Calculated properties

According to RPBE, CSiZr3(130) surface (Cmcm) has an oxygen adsorption energy calculated with the RPBE functional of -2.94 eV.